ScRh₆Ga₅ (space group #12) | HSE06 | electronic DOS in a window of about ±0.4 eV centered on the Fermi energy 0.246 states/eV per atom
Mg₂Pd₃Sn₃ (112̄0) (space group #193), film 7.9 angstroms in thickness | r2SCAN | electron work function 4.6 eV
InSbSTe2 (space group Pm), sheet, 2 layers | HSEsol | calculated smallest valence-to-conduction band gap at the same k-point 0.730 eV
AuSnBi (space group #156), point defect Sb_Sn, 1 out of 9 | PBEsol | electronic DOS in a window of about ±0.4 eV centered on the Fermi energy 0.514 states/eV per atom